{"compound": "perovskite (BaZrO3)_8 cell with 1 H inserted interstitially and Sc occupying 1 of the Zr positions", "system": "most stable configuration found, stress-free, Pm symmetry", "method": "r2SCAN+rVV10", "remark": "not checked against measurements", "average bond length d_av of Ba [Å]": 2.947, "shortest Ba–ligand distance [Å]": 2.797, "effective number of neighbours coordinating barium": 11.5, "maximum Ba displacement from the ideal position [Å]": 0.10, "average bond length d_av of Zr [Å]": 2.100, "shortest Zr–ligand distance [Å]": 1.995}